| compound | symmetry | system | theory | remark | result |
|---|---|---|---|---|---|
| SrMoF6 | P312, trigonal | - | PBEsol+DMFT | - | calculated band gap Eg 0.68 eV |
| hexagonal GeSb4Te7 | P-3m1 | +2.4% uniaxial strain along [1-100], other dimensions held | DFT-LDA | - | strain-induced change in total energy 4.763 meV/atom; σ (uniaxial, tension positive) 2.083 GPa |
| Al2S3 | C2/m, monoclinic | (001)-plane biaxial strain: -1% | rVV10 | without LO-TO splitting | highest optical phonon frequency at Γ 529 cm-1 |
| WPdNi | Cmcm, orthorhombic | - | PET-OMat-S (machine-learned potential) | - | mean atomic volume 13.8 Å³/atom |
| PbGeO4 | P2_1/c, monoclinic | - | DFT (PBEsol) | doubtful: the gap is so narrow that the bands may be crossed or inverted | calculated band gap Eg 0.11 eV |
| Sn5ZnS3Se3 | R3, rhombohedral | - | DFT (r2SCAN) | without LO-TO splitting | highest optical phonon frequency at Γ 223 cm-1 |
| Cd2HgSeTe2 | P1, triclinic | - | PBEsol0 | - | calculated band gap Eg 1.50 eV |
| ScBiO2I2 | P4mm, tetragonal | - | TASK | doubtful | directional harmonic mean hole mass ⟨1/mh*⟩⁻¹ 0.629 m₀ |
| HfZrS4 | C2/c, monoclinic | - | r²SCAN+rVV10 | - | lattice constant a 11.74 angstrom; length of lattice vector b 7.305 angstrom; unit-cell edge length c 6.325 angstrom; ρ 4.872 g/cm3; average distance from each atom to its closest neighbor 2.546 angstrom; interaxial angle β in the conventional cell 90.01 deg |
| HfZrV2Ge2 | P4mm | - | AM05 | doubtful: it includes the strain energy of another functional's geometry | energy relative to the composition-weighted average of HfVGe and ZrVGe in their P4/nmm forms 0.740 meV/atom |
| Mg2SnSiN4 | I-42m | -4.5% uniaxial strain along [100] | DFT (PBEsol) | - | mean atomic volume 12.0 Å³/atom |
| In3GaAl2P6 | P-4m2, tetragonal | - | GW (G₀W₀@PBEsol) | - | calculated band gap Eg 2.05 eV |